Calculated properties

Formula; Case; Theory; Mean distance to the nearest neighbour [Å]; Distance between the film's outermost nuclei [Å]; Shortest distance between two atoms [Å]
D024 Ni3Ti; (0001) slab, 6.2 Å thick film; r²SCAN; 2.478; 4.047; 2.465